| formula | space group | case | theory | remark | result |
|---|---|---|---|---|---|
| Pt6Ag2B | Fm-3m | - | SCAN | doubtful: it includes the strain energy of another functional's geometry | formation energy -0.1 eV per atom |
| Rb2BaThTe4 | P2/m | - | r²SCAN+D3(BJ)-ATM+SOC | - | calculated min. direct gap 1.555 eV |
| Ga5P3As2 | Cm | at 3 GPa | r²SCAN | - | volume 20 Å3/atom |
| Ta4SiC | P2/m | - | HISS | - | N(E) within ~0.4 eV of E_F 0.282 states/eV per atom; largest normal-mode wavenumber at the simulation cell's Brillouin-zone center 627.7 cm-1 |